HSE06 run on Cu5Ta [No. 123] (remark: without LO-TO splitting) finished: ω_max(Γ) = 233 1/cm
PBEsol run on RhRbS2 [No. 164] (remark: without LO-TO splitting) finished: ω_max(Γ) = 324 1/cm
PET-MAD-S 1.6 (machine-learned potential) run on HgZnTeSe [No. 8] (remark: without LO-TO splitting) finished: ω_max(Γ) = 202 1/cm
HSE06 run on Al4N3P [No. 156] (remark: without LO-TO splitting) finished: ω_max(Γ) = 796 1/cm
r2SCAN+D4 run on BSiPN4 [No. 146], biaxially strained by +1.5% in the (10-10) plane (remark: without LO-TO splitting) finished: ω_max(Γ) = 1346 1/cm
MACE-MPA-0 (machine-learned potential) run on Sn2Si7C [No. 160] (remark: without LO-TO splitting) finished: ω_max(Γ) = 561 1/cm
N12 run on Cu2InGaTe4 [I-42m] (remark: without LO-TO splitting) finished: ω_max(Γ) = 212 1/cm
r²SCAN run on GaNi2Co [No. 123], -3% [001] uniaxial strain (remark: without LO-TO splitting) finished: ω_max(Γ) = 282 1/cm